Task: estimate the r2SCAN result for a via-interface model of hcp Ru(0001) below and above 7 atomic planes of N-terminated rock-salt TaN(111) (stacking sequence from the bottom, 4:3:4 surface-cell match, coherency strain at most 0.3%, relative azimuthal rotation of close-packed rows between neighbours 30° then 30°) (remark: an idealized interface; a layer is distorted or partly rebuilt).
Answer: interlayer spacing (between the lower Ru and the TaN) 2.81 Å and shortest Ru-N distance (between the lower Ru and the TaN) 3.28 Å